Cs3Rb2AgP2 in P63/mmc was studied in r²SCAN+rVV10, where its net spin moment equals 0.00 μB/atom. Within r²SCAN+rVV10, AgZn₂GaTe₄ in I-42m is found to have a net spin moment of 0.00 μB/atom. Within HSE06, La2MgO4 in Pbam is found to have a net spin moment of 0.00 μB/atom. Zr6Ge5 in Ibam was studied in r2SCAN, where its net spin moment equals 0.00 μB/atom. ottemannite Sn₂S₃ was studied in r²SCAN+rVV10, where its net spin moment equals 0.00 μB/atom. Within r²SCAN+rVV10, NaCaAlAs₂ in Cmc2₁ is found to have a net spin moment of 0.00 μB/atom. Within r2SCAN, Hf₁₅MoC₁₆ in R-3m is found to have a net spin moment of 0.00 μB/atom. NaSc₆Hf₂N₉ in R3m was studied in r2SCAN, where its net spin moment equals 0.00 μB/atom. Within PBE0, Mg₆CdMnGa₈Al₈O₃₂ in P1 (remark: the magnetic order is undecided) is found to have a net spin moment of 0.09 μB/atom. Within optB86b-vdW, alpha-SnSe in Pnma is found to have a net spin moment of 0.00 μB/atom. Hf3TeO8 in P21/c was studied in r2SCAN, where its net spin moment equals 0.00 μB/atom. Mn₈Co₆Si₄Bi₅ in Cmmm was studied in r2SCAN, where its net spin moment equals 0.00 μB/atom. Within r2SCAN, Ta₃Ru₅B₂ in P4/mbm is found to have a net spin moment of 0.00 μB/atom. MgZnPN₃ in Cc was studied in r2SCAN, where its net spin moment equals 0.00 μB/atom. Within r2SCAN, Cs₂Na₁₀Pt₁₄Cu₈Zn in C2/m is found to have a net spin moment of 0.00 μB/atom. Within r2SCAN, ThPt₃ in Cmcm is found to have a net spin moment of 0.00 μB/atom.